Calculated properties

1. Zn$_{4}$SeS$_{2}$Te (I$\bar{4}$): Stillinger-Weber (force field) volume per atom 22.8 A^3/atom